Formula & Space group & System & Method & Remark & Result \\
\hline
K2AgSb3O9 & Pn-3 & K vacancy (V_K) & r²SCAN with HSE06 band edges & further charges may be stable & luminescence band width at 300 K for capture of an electron by the defect with charge 0 0.60 eV \\
barium hafnium titanium oxide (Ba2HfTiO6) & P4mm & Nb atom occupying a Ti lattice site (Nb_Ti) & r²SCAN with HSE06 band edges & further charges may be stable & luminescence band width at 300 K for capture of a hole by the defect with charge 0 0.62 eV \\
indium bromide (InBr3) & R-3 & Cu interstitial (Cu_i) & r²SCAN+rVV10 with HSE06 band edges & further charges may be stable & luminescence band width at 300 K for capture of an electron by the defect with charge +2 0.42 eV \\
Ba3SrZn2W2O12 & R3m & Ho atom occupying a Sr lattice site (Ho_Sr) & r²SCAN with HSE06 band edges & further charges may be stable & luminescence band width at 300 K for capture of a hole by the defect with charge 0 0.63 eV \\
CaFe2O4-type MgAl2O4 & - & Mg vacancy (V_Mg) & r²SCAN with HSE06 band edges & further charges may be stable & luminescence band width at 300 K for capture of an electron by the defect with charge -1 0.86 eV \\
ZrW2O8 & P213 & Al on Zr's site & r²SCAN with HSE06 band edges & further charges may be stable & luminescence band width at 300 K for capture of an electron by the defect with charge 0 0.80 eV \\
2H-MoSeS & P6_3mc & F atom occupying a S lattice site (F_S) & r²SCAN+rVV10 with HSE06 band edges & - & luminescence band width at 300 K for capture of an electron by the defect with charge +1 0.27 eV \\
stibnite Sb2S3 & Pnma & Cr on Sb's site, site 4c at 0.35 0.25 0.96 & DFT-HSE06 & - & luminescence band width at 300 K for capture of a hole by the defect with charge -1 0.44 eV \\